Calculated properties

DFT (r2SCAN) predicts that Rh2Pt5Cu2 in C2/m has a sizes of spin moments (with spin-orbit coupling, Rh) of 0.40 μB.
DFT (r2SCAN) gives cubic Ti3Pd in Pm-3n a mean Bader charge (Ti) of 0.78 e and a mean Bader charge (Pd) of -2.33 e.
hybrid DFT (HSE06) predicts that monoclinic C2H7NO2S in P21/c has a theoretical band gap of 7.32 eV.
DFT (r2SCAN) predicts that cubic TiTaMn4 in F-43m has a plasma frequency of 2.81 eV, a rms Fermi velocity of 2.13 ×10⁵ m/s and a resistivity times mean free path of 14.2 ×10⁻¹⁶ Ω m².
DFT (r2SCAN) predicts that monoclinic ZrO(SO4) in C2/c has a volume of 13.8 Å³/atom.
DFT (r2SCAN) predicts that Ag3Zn8Ga2 in R-3m has a formation energy of 0.07 eV/atom.
r²SCAN+U gives monoclinic CuNiV4O12 in C2 a mean Bader charge (Cu) of 1.35 e, a mean Bader charge (Ni) of 1.45 e, a mean Bader charge (V) of 2.31 e and a mean Bader charge (O) of -1.00 e.
r²SCAN+U gives FePd3O6 in Cmmm a mean Bader charge (Fe) of 1.54 e, a mean Bader charge (Pd) of 1.32 e and a mean Bader charge (O) of -0.91 e.
r²SCAN + spin-orbit coupling predicts that Ba2GeSe5 in P21/c has a valence spin splitting of 0.00 meV, a valence spin splitting coefficient α of 0.00 eV Å, a conduction spin splitting of 0.00 meV and a conduction spin splitting coefficient α of 0.00 eV Å.
hybrid DFT (HSE06) gives KV2(PO4)3 in Cc a theoretical band gap of 2.69 eV.
DFT (r2SCAN) predicts that orthorhombic WN in Pnma has a plasma frequency of 6.06 eV, a rms Fermi velocity of 6.40 ×10⁵ m/s, a resistivity times mean free path of 9.50 ×10⁻¹⁶ Ω m², a lowest plasma frequency of 4.06 eV, a highest plasma frequency of 7.85 eV and a resistivity times mean free path along best axis of 5.71 ×10⁻¹⁶ Ω m².
r²SCAN+U predicts that trigonal Ni4B2S6O25 in P-3 has an effective density of valence states at 300 K of 7.7e+20 per cm³, a distance to the next valence band of its spin of 0.00 eV and a distance to the valence top of the other spin of 0.17 eV.
DFT (r2SCAN) gives Sr2Au4In2Al in I4/mmm a mean Bader basin volume (Sr) of 19.0 Å³, a mean Bader basin volume (Au) of 30.4 Å³, a mean Bader basin volume (In) of 24.3 Å³ and a mean Bader basin volume (Al) of 8.5 Å³.
DFT (r2SCAN) gives monoclinic CsRaSiO3(OH) in P21 a formation energy of -2.49 eV/atom.
hybrid DFT (HSE06) gives TlCuScCl6 in C2 a theoretical band gap of 2.32 eV.
DFT (r2SCAN) gives orthorhombic BaCa2Pd in Cmcm (remark: metallic, and in good metals electrons carry most of the heat) a bulk over shear modulus of 2.03, a longitudinal sound speed of 3.02 km/s, a transverse sound speed of 1.65 km/s, a mean sound speed of 1.84 km/s, a Debye temperature of 165 K and a minimum lattice thermal conductivity of 0.32 W/(m K).